[LAK on r2SCAN geometries] InGaZnO4 in a low-density amorphous state at 5.24 g/cm³, O atom (neighbours Ga at 1.85 Å (which has 3 O), Zn at 2.02 Å (4 O), In at 2.03 Å (4 O); 3.4 Å from the defect) at an O vacancy (charge +1; the missing O was bonded to 2 In, 1 Ga and 1 Zn; nearest metals Ga at 1.8 Å, Zn at 2.3 Å, In at 2.4 Å, In at 3.1 Å and Ga at 3.7 Å) (remark: not checked against measurements; a learned potential made the glass; this form is never the stable one in HSE06): isotropic hyperfine interaction constant of the ¹⁷O nucleus = -69.2 MHz, oxygen-17 principal hyperfine parameter A of smallest magnitude = -60.3 MHz, intermediate-magnitude ¹⁷O A-tensor principal component = -61.2 MHz, ¹⁷O hyperfine coupling A_zz (largest-magnitude principal value) = -86.0 MHz
[RPBE//rev-vdW-DF2] TiSi2 (titanium disilicide) (space group Fddd), (111) slab, outer planes as cut: Ti/Ti/Si/Si at depths of 0.0/0.9/1.3/2.2 Å, axes: 4.8 × 8.3 × 8.5 Å (remark: not checked against measurements): E_vac − E_F = 3.00 eV; vs experimental value: TiSi2 (Fddd): work function 3.95 eV
[LAK on r2SCAN geometries] amorphous indium-gallium oxide (1:5 In:Ga), O atom (bonded to 3 Ga at 1.88 to 1.91 Å), pristine structure from quench run 1 (remark: such values missed their lab check; a learned potential made the glass): oxygen-17 quadrupolar coupling C_Q = 5.73 MHz
[r2SCAN+rVV10] Ni2/MoS2 monolayer, freestanding, with 1 in 16 top S atoms vacant, lowest total energy among the structures sampled, no cluster-surface reaction (remark: this method missed its lab check): ΔE per atom relative to bulk metal = 1.18 eV, per-atom atomisation energy of the adsorbed cluster into gas-phase atoms, leaving the clean slab = 3.67 eV
[rev-vdW-DF2] SiClOC(CH3)(CHC(CH3)(O)) adsorbed on Ru/Si-terminated CsCl-type RuSi(110) (remark: this method missed its lab check): formation energy referenced to gas-phase CH4, H2O, SiH4, HCl and H2 = 2.39 eV
[transition-state theory on r2SCAN on r2SCAN+rVV10 geometries] organosilicate glass (SiCOH) with one methyl group to each Si (modelled as Si22C22O33H66), one NH3 molecule (remark: not checked against measurements; the glass is a bond-switching model; uncertain by an order of magnitude or more; a real film may be far more permeable; in some cells what the saddle joins is unconfirmed, or the barrier is only a lower bound for its path, or a lower path may be missing, or one of the path's saddles is unconfirmed, so the barrier may be too low, or the top is approximate, as no saddle converged, or the gas only turns or shifts at the saddle): log10 P (P in mol m⁻¹ s⁻¹ Pa⁻¹, dilute gas, 25 °C, median of 5 cells) = -18.9, log10 P (P in mol m⁻¹ s⁻¹ Pa⁻¹, dilute gas, 200 °C, median of 5 cells) = -17.4, log10 P (P in mol m⁻¹ s⁻¹ Pa⁻¹, dilute gas, 400 °C, median of 5 cells) = -16.5
[r2SCAN-D4//ωB97X-D3(BJ)] gas-phase ion-pair formation e⁻ + MoCp(allyl) → Mo(allyl)⁺ + Cp⁻ + e⁻ (remark: not checked against measurements; a ground state's spin is unsure): 0 K thermochemical limit for the reaction = 8.34 eV
[ωB97M-V//ωB97X-D3(BJ)] gas-phase dissociative ionization e⁻ + AlCl(OMe) → AlCl⁺ + OCH3 + 2 e⁻ (remark: not checked against measurements): 0 K thermochemical limit for the reaction = 11.86 eV
[optB88-vdW//rev-vdW-DF2] the reaction CH3C(O)2CHC(CH2)O* → CH3C(O)2CC(CH2)O* + H* on Mo(111) (remark: the same calculation in rev-vdW-DF2 missed its lab check): activation barrier relative to the adsorbed reactant = 0.99 eV
[PBEsol ΔSCF on r2SCAN geometries] zinc-blende SiGe, H at an interstitial site (H_i), an ordered alloy, charge -1, atom: Si with 1 H at 1.61 Å and 4 Ge at 2.38 to 2.63 Å, 1.6 Å from the defect (remark: such values missed their lab check; one k-point can split like atoms by about 0.3 eV; the frozen core may make Si's shifts 10 to 20% too large; it gave Si-H's shift the wrong sign): change in silicon 2p binding energy from its perfect-crystal value = -0.45 eV
[optB86b-vdW] van der Waals heterostructure of monolayer ZrSe2 on polar monolayer In2S3 (α-In2Se3 structure), cells: 1×1 on 1×1, polar layer: strained to match, dipole toward ZrSe2, fourfold side at the interface (remark: not checked against measurements): valence band maximum with respect to the top-surface vacuum level = -5.507 eV, E_C − E_vac,top = -5.322 eV
[ωB97M-V with measured sublimation enthalpies and rev-vdW-DF2's formation energy of the solid] reaction TaCp(CO)4(g) + 3 Al(CH3)3(g) → Al3Ta(s) + CpH(g) + 5/2 C2H4(g) + 4 CO(g) + 4 CH4(g) (remark: this method missed its lab check): ΔH(298 K) of reaction = 1.27 eV
[r2SCAN-D4/SMD//B3LYP-D4] aqueous cleavage of the Sn-O bond of Sn(OH)3-OSn(OH)2CH3 (a cluster model of a tin-oxo resist) by OH⁻, 3 extra explicit H2O, [etchant] = 1 M, hydrolysis pathway (remark: this method missed its lab check; includes the metal's uptake of water; the metal may hold too few waters; forms with a further bridge, which can be much lower, were left out): G_rel of the reactant complex (RC) at 25 °C, with the infinitely separated reactants set to zero = -85.9 kJ/mol, ΔG_TS relative to the free reactants for Sn–O bond scission at 25 °C = -59.2 kJ/mol, G(product complex) − G(separated reactants) at 25 °C = -70.5 kJ/mol
[r²SCAN] a-InGaZnO (In:Ga:Zn = 1:2:1) with one O atom replaced by N, O site, d(O–Ga) = 1.82, 1.90 Å and d(O–In) = 2.20 Å in the pristine structure, E_F = E_CBM, chemical potentials from ½N2 and ½O2 (remark: a learned potential made the glass; not checked against measurements, and a related check on crystals missed; one site in one model): formation energy of the defect in the +1 charge state = 5.53 eV, formation energy of the defect in the -1 charge state = 3.87 eV
[RPBE + a Boltzmann size-effect model] RhB (space group P63/mmc), averaged over orientations, single crystal with fully diffuse surfaces (remark: not checked against measurements; its bulk resistivity comes from a calculation that missed its lab check): ρ_film (5 nm, 295 K) = 25.7 micro-ohm cm, ρ_film (10 nm, 295 K) = 17.7 micro-ohm cm, ρ_film (20 nm, 295 K) = 13.2 micro-ohm cm, ρ_film (50 nm, 295 K) = 10.3 micro-ohm cm
[binary-encounter-Bethe (BEB) theory on Hartree-Fock orbitals with an ωB97M-V threshold] gaseous HNCO, name: isocyanic acid (remark: not checked against measurements): electron impact energy at maximum σ_ion = 94 eV